Computed values

PBE0-D4//rev-vdW-DF2 run on sublimation Mn2(C4H14NSi2)4(s) → Mn2(C4H14NSi2)4(g) (C4H14NSi2 has SMILES C[SiH](C)[N-][SiH](C)C), molecular crystal, space group P-1, 1 formula unit per primitive cell (remark: the same calculation in rev-vdW-DF2 missed its lab check on differences between like compounds; the crystal's bond lengths may be wrong, to judge by measurements) finished: molar enthalpy of sublimation at T = 298 K = 148.8 kJ mol⁻¹
rev-vdW-DF2 run on solid Pd(C8H5F3NO)2 (C8H5F3NO has SMILES [O-]C(=Cc1ccccn1)C(F)(F)F), molecular crystal, space group P-1, 2 formula units per primitive cell (remark: this method missed its lab check on differences between like compounds; this functional's sublimation energies depend on the pseudopotentials) finished: molar enthalpy of sublimation at T = 298 K = 143.5 kJ mol⁻¹